With DFT-r2SCAN, we obtain for HfZr3S8 (P-4m2) a hole effective mass (harmonic mean over directions) of 0.430 m_0. Calculations on rock-salt SrS (Fm-3m) (+3% uniaxial strain along [001]) with WC yield a hole effective mass (harmonic mean over directions) of 0.500 m_0, an E_strain of 8.392 meV atom⁻¹ and a stress along the uniaxial loading direction (positive for tension) of 3.146 GPa. With DFT-PBE, we obtain for ZnCuO2 (P3m1, no. 156) a magnetization M of 0.08 μB per atom. With GFN1-xTB (tight binding), we obtain for B8N7Sb (Fmm2, no. 42) an average volume per atom of 10.2 Å^3/atom. Calculations on CaNi4C (P6/mmm) with DFT-PBE yield a calculated Eg sampled on the k-grid (possibly larger than the full-zone gap, set to 0 when less than 0.1 eV) of 0.00 eV. With HSE06@PBE, we obtain for CsAu3Se2 (P-3m1) (on the lattice of RbAu3Se2) a calculated band-gap energy of 2.40 eV. With B3LYP, we obtain for ordered MgTe0.5S0.5 (Cm, no. 8) a calculated Eg^dir of 3.914 eV. Calculations on WMoO5 (Amm2, no. 38) with DFT-r2SCAN yield a calculated band-gap energy of 0.00 eV. With DFT-PBEsol, we obtain for LuYF6 (P2/m, no. 10) a direction-averaged optical dielectric constant of 2.451 and an orientationally averaged refractive index in the long-wavelength limit of 1.565. Calculations on ordered HgS0.5Se0.5 (P3m1, no. 156) (-1.2% biaxial strain parallel to (0001)) with Stillinger-Weber (force field) yield an E_strain of 2.315 meV atom⁻¹ and an average of the two in-plane principal stresses (tension taken as positive) of -1.193 GPa. With r²SCAN+SOC, we obtain for CsCl-type LaZn a D(E) averaged from about 0.2 eV below to about 0.2 eV above EF of 1.003 states/eV per atom and a ⟨vF⟩ of 4.066 10⁵ m/s. With DFT-PBEsol, we obtain for MoCdLa2O6 (R-3, no. 148) a lattice parameter along the a axis of 5.918 Å, a unit-cell parameter c of 13.52 Å, a volumetric mass density of 7.071 g cm⁻³, a nearest-neighbor distance averaged over all atoms of 2.104 Å, a smallest first-neighbour distance of lanthanum of 2.345 Å and a longest La–X distance (X = first-shell neighbor) of 2.345 Å. With PW91, we obtain for nickel disilicide (Fm-3m, no. 225) (+2% biaxial strain parallel to (001)) a D(E) averaged from about 0.2 eV below to about 0.2 eV above EF of 0.294 states/eV per atom and a ⟨vF⟩ of 6.727 10⁵ m/s. With DFT-HSE06, we obtain for a freestanding sheet of GeSc2Te4 (remark: doubtful) a work function Φ of 5.05 eV. Calculations on HfMoN2 (Pnnm) (+0.5% uniaxial strain along [010]) with DFT-PBE yield a D(E) averaged from about 0.2 eV below to about 0.2 eV above EF of 0.415 states/eV per atom. Calculations on HfGeSi4N8 (R3m) with GFN1-xTB (tight binding) yield a calculated band-gap energy of 1.84 eV. Calculations on In3As2Sb (Pm, no. 6) with MACE-MPA-0+D3(BJ) (machine-learned potential) yield a formation enthalpy of -0.12 eV per atom. Calculations on NbRbS3 (Amm2, no. 38) with DFT-PBEsol yield a volumetric mass density of 3.872 g cm⁻³, a nearest-neighbor distance averaged over all atoms of 2.501 Å, a lattice parameter along the a axis of 4.686 Å, a lattice constant b of 6.956 Å, a unit-cell parameter c of 7.223 Å and a mean radius of the first coordination shell around the sulfur site of 2.334 Å. Calculations on Sc2GaAlO6 (P-6m2) (-2% biaxial strain in the (0001) plane) with DFT (LDA) yield an electron effective mass m* of 0.60 m_0. With HSE06@PBE, we obtain for beta-trisilicon tetranitride (under 9 GPa) a calculated band-gap energy of 5.91 eV. Experimentally, Si3N4 (amorphous) at ambient pressure has a band gap of 5.0 eV (298 K). Calculations on copper antimony disulphide (R3m, no. 160) (under 4 GPa) with DFT-PBEsol yield a D(E) averaged from about 0.2 eV below to about 0.2 eV above EF of 0.561 states/eV per atom and a ⟨vF⟩ of 5.021 10⁵ m/s. With DFT-PBE, we obtain for ZnMn6Ge (P4/mmm, no. 123) (remark: not the ground state) a magnetization M of 1.29 μB per atom. Calculations on AlGaO3 (Cm, no. 8) (+1% axial strain in the [010] direction) with DFT-PBE yield an average volume per atom of 10.4 Å^3/atom. With WC, we obtain for NbTaCN (P4/mmm, no. 123) (+1.2% biaxial strain parallel to (100)) a D(E) averaged from about 0.2 eV below to about 0.2 eV above EF of 0.406 states/eV per atom and a ⟨vF⟩ of 8.276 10⁵ m/s.